Computed values

crystal & space group & case & theory & result & expt. \\
\hline
NiAs-type CrTe & P63/mmc & - & GGA-PBEsol & unit-cell edge length a 4.029 Å; c-axis length 5.905 Å; D$_{calc}$ 7.186 g/cm^3; avg. NN distance r$_{NN}$ 2.755 Å; smallest first-neighbour distance of chromium 2.755 Å; distance from chromium to the furthest atom in its first coordination sphere 2.953 Å & a = 3.981 Å \\
ordered WSe$_{1.5}$Te$_{0.5}$ & Imm2 & -1.2% (010) biaxial strain & PBE+D3(BJ) & distance from selenium to the furthest atom in its first coordination sphere 2.541 Å; ε$_{zz}$ (z normal to the (010) plane) 0.500 % & - \\
ZrGeSi$_2$O$_8$ & P3m1 & - & PBE0 & computed lowest direct band-gap energy E$_{dir}$ 6.587 eV & - \\
InSb-I & - & - & GGA-PBEsol & E$_f$ -0.07 eV atom⁻¹ & formation enthalpy -30.5 kJ/mol (zincblende, 300 K) \\